Computed values

compound & space group & method & result \\
\hline
Na$_2$Rh$_6$Tl$_2$Pb$_3$ & P3m1 & r2SCAN & mass density 11.17 g/cm3; energy above the lowest-energy combination of other phases 18 meV atom⁻¹; cohesive energy 3.75 eV/atom; electronic density of states at the Fermi level N(E$_F$) 0.52 per eV per atom \\
LuMnRhPd & F$\bar{4}$3m & r2SCAN & total magnetic moment per atom 1.15 μB/atom \\
Ag$_2$GeTe$_3$ & Cc & r2SCAN & formation enthalpy -0.09 eV/atom \\
Cs$_3$Cd$_2$ZnAs$_3$ & P$\bar{6}$2m & HSEsol & calculated band gap E$_g$ 0.65 eV \\